crystal  symmetry  system  functional  remark  M<sub>tot</sub> per cell [μB]  max. atomic spin moment m<sub>s</sub> [μB]
GeSi<sub>5</sub>N<sub>8</sub>  Pm  substitutional O impurity at the N site (site 6 of 8), substitution level 1/24  HSE06  doubtful  0.000  0.000